{"formula": "VTeSe", "sg": "#2", "xc": "hybrid DFT (HSE06)", "calculated band gap [eV]": 0.00}
{"formula": "ordered Mg₀.₆₂₅Hg₀.₃₇₅", "sg": "#193", "xc": "DFT (r2SCAN)", "interband ε2 (3 eV)": 6.4, "interband ε2 (5 eV)": 1.6}
{"formula": "Ta₃Nb₄Mo", "sg": "#123", "xc": "DFT (r2SCAN)", "shear modulus [GPa]": 47.9, "Young's modulus [GPa]": 133, "Poisson ratio": 0.39, "density [g/cm³]": 11.9, "hydrostatic bulk modulus [GPa]": 195, "universal anisotropy index": 0.37}
{"formula": "Ba6MgAg5", "sg": "Cmmm", "xc": "DFT (r2SCAN)", "mean interband ε2 from 800 to 2500 nm": 8.2}
{"formula": "YPdP", "sg": "P63/mmc", "xc": "DFT (r2SCAN)", "absorption of a small sphere in water (400 to 700 nm) [μm²/μm³]": 15, "absorption of a small sphere in water (700 to 1350 nm) [μm²/μm³]": 3.4}
{"formula": "Rb₃UTe₄", "sg": "#13", "xc": "r²SCAN+rVV10", "mean Bader charge (Rb) [e]": 0.78, "mean Bader charge (U) [e]": 1.78, "mean Bader charge (Te) [e]": -1.03}
{"formula": "cotunnite-type PbBr2", "sg": "Pnma", "xc": "r²SCAN shifted to the HSE06 gap+SOC", "refractive index at long wavelengths": 2.42, "electronic permittivity": 5.85, "refractive index at 589 nm": 2.59, "birefringence at long wavelengths": 0.055, "birefringence at 589 nm": 0.067, "Abbe number": 10, "expt.": "refractive index 2.53 (white light)"}
{"formula": "ScFe₂Si₂", "sg": "#57", "xc": "DFT (r2SCAN)", "bulk modulus [GPa]": 147}
{"formula": "Rb₄RuO₄", "sg": "#12", "xc": "DFT (r2SCAN)", "electron density of states mass [m_e]": 12, "effective density of conduction states at 300 K [per cm³]": 1.1e+21, "distance to the next conduction band of its spin [eV]": 0.67, "hole mass [m_e]": 42, "hole density of states mass [m_e]": 16, "effective density of valence states at 300 K [per cm³]": 1.7e+21}
{"formula": "Mo₂B₃", "sg": "#63", "xc": "DFT (r2SCAN)", "interband ε2 (0.5 eV)": 122, "interband ε2 (0.75 eV)": 64, "interband ε2 (1 eV)": 52, "interband ε2 (1.25 eV)": 52, "interband ε2 (1.5 eV)": 37, "interband ε2 (2 eV)": 22}
{"formula": "ZnSnSi₂O₆", "sg": "#15", "xc": "DFT (r2SCAN)", "electrons per atom (filled shells, Si 3p)": 0.9, "band centre from the valence band top (filled shells, Si 3p) [eV]": -5.99, "electrons per atom (filled shells, O 2p)": 5.2, "band centre from the valence band top (filled shells, O 2p) [eV]": -4.23}
{"formula": "NaCuUTe₃", "sg": "#63", "xc": "hybrid DFT (HSE06)", "calculated least direct gap [eV]": 1.65}
{"formula": "Mg₅AgGa₂", "sg": "#55", "xc": "DFT (r2SCAN)", "bulk modulus [GPa]": 52}
{"formula": "C₁₀H₁₆CdN₂O₄S₄", "sg": "#2", "xc": "r²SCAN+rVV10", "electron mass (at 7° from a) [m_e]": 2.6, "electron mass (at 19° from [111]) [m_e]": 8.3, "electron mass (at 5° from [01−1]) [m_e]": 30}
{"formula": "Cu₃Au₂Zn₃", "sg": "#47", "xc": "DFT (r2SCAN)", "bulk modulus [GPa]": 141}
{"formula": "ScHf₃", "sg": "#44", "xc": "DFT (r2SCAN)", "plasma frequency [eV]": 3.14, "rms Fermi velocity [×10⁵ m/s]": 3.75, "resistivity times mean free path [×10⁻¹⁶ Ω m²]": 19.3, "lowest plasma frequency [eV]": 2.50, "highest plasma frequency [eV]": 3.69, "resistivity times mean free path along best axis [×10⁻¹⁶ Ω m²]": 14.0}